DFT results

Within PBEsol, infinite-layer NiLaO2 (ε_biax = -0.8% in the (001) plane) is found to have a minimum optical phonon frequency ω_min at the Γ point (imaginary modes negative) of 106.6 cm-1.
Within r2SCAN, Sn3MgSr (I-4m2, #119) is found to have a minimum optical phonon frequency ω_min at the Γ point (imaginary modes negative) of 48.31 cm-1.
Y3Zn2Ga (P-3m1) was studied in PBEsol, where its minimum optical phonon frequency ω_min at the Γ point (imaginary modes negative) equals 86.45 cm-1, its phonon resistivity ρph perpendicular to c at room temperature equals 48.45 uOhm cm, its ρc (phonon-limited, 300 K) equals 52.76 uOhm cm, its electron-phonon interaction constant lambda equals 0.431 and its electronic mean free path at room temperature equals 3.546 nm.
Within HISS, Pt2YMg (Fm-3m, #225) is found to have a minimum optical phonon frequency ω_min at the Γ point (imaginary modes negative) of 64.53 cm-1.
WZr2S6 (C2/m, #12) was studied in r2SCAN+rVV10, where its minimum optical phonon frequency ω_min at the Γ point (imaginary modes negative) equals 67.87 cm-1.
TaZr3C2N2 (R-3m, #166) (ε_biax = +3% in the (0001) plane) was studied in PBEsol, where its minimum optical phonon frequency ω_min at the Γ point (imaginary modes negative) equals 109.7 cm-1.
Within PET-OMAD-S (machine-learned potential), AlKSi (P63/mmc, #194) is found to have a minimum optical phonon frequency ω_min at the Γ point (imaginary modes negative) of 70.98 cm-1.
Bi4As2Se3 (P-3m1, #164) was studied in r2SCAN+D3(BJ), where its minimum optical phonon frequency ω_min at the Γ point (imaginary modes negative) equals 17.27 cm-1.
Within r2SCAN+D3(BJ), Mg2Ga2S3Te2 (P-3m1) is found to have a minimum optical phonon frequency ω_min at the Γ point (imaginary modes negative) of 37.13 cm-1.
Au4H4SeS3 (Cm, #8) (ε_biax = -0.8% in the (100) plane) was studied in r2SCAN+D3(BJ), where its minimum optical phonon frequency ω_min at the Γ point (imaginary modes negative) equals 35.02 cm-1.
Within PET-OMat-S (machine-learned potential), Ag3VS3Se (R3m) is found to have a minimum optical phonon frequency ω_min at the Γ point (imaginary modes negative) of 40.30 cm-1, an average κL at room temperature of 1.435 W/m-K, a lattice thermal conductivity κ⊥ (normal to c) at room temperature of 1.390 W/m-K, a lattice thermal conductivity in the c direction at room temperature of 1.526 W/m-K and an average κL at room temperature (isotopically pure) of 1.437 W/m-K.
NaBiHf2O6 (Imm2) (+2% uniaxial strain along [001], other dimensions held) was studied in r2SCAN, where its minimum optical phonon frequency ω_min at the Γ point (imaginary modes negative) equals 30.73 cm-1.